In experiments on GaTe (C2/m), the ionisation energy is 4.95 eV. Within LDA, an isolated sheet of gallium monotelluride (R3m, no. 160) (1 layer) is found to have an IP of 5.53 eV. In the lab, AlN (P63mc) shows an ionisation energy of 9.5 eV (air-exposed epitaxial film, unchanged after sputter and anneal, synchrotron ARUPS). a (101̄0)-oriented wurtzite aluminium nitride surface (16.2 Å film) was studied in HSE06@PBE, where its IP equals 6.56 eV. Within PBE, a (110)-oriented chalcopyrite copper thiogallate surface (5.7 Å film) is found to have an IP of 5.51 eV. a (112̄0)-oriented TlGaPAs surface (R3m, no. 160) (4.1 Å film) was studied in PBE+D3(BJ), where its IP equals 5.17 eV. a (100)-oriented SiGe₅ surface (I4̄m2, no. 119) (6.0 Å film, hydrogen-capped) was studied in r²SCAN, where its IP equals 4.74 eV. Within optB88-vdW, a (112̄0)-oriented TlBiSeTe surface (R3m, no. 160) (4.4 Å film) is found to have an IP of 4.87 eV. The (11-20) surface of InAl3N4 (P3m1) (6.4 Å film) was studied in r²SCAN, where its IP equals 5.54 eV. a (110)-oriented Sc₂YN₃ surface (I4/mmm, no. 139) (6.9 Å film) was studied in PBE, where its IP equals 2.90 eV. Within HSE06@PBE, a (0001)-oriented corundum-type gallium sesquioxide surface (9.0 Å film) is found to have an IP of 8.28 eV. An isolated sheet of Al₄InGaTe₃Se₃ was studied in PBEsol, where its IP equals 5.62 eV. a (112̄0)-oriented Li₂TaSbO₆ surface (R3̄, no. 148) (10.4 Å film) was studied in PBE, where its IP equals 7.10 eV. a (100)-oriented ordered Si₀.₅Ge₀.₅ surface (Iba2, no. 45) (6.8 Å film, hydrogen-capped) was studied in rev-vdW-DF2, where its IP equals 4.39 eV.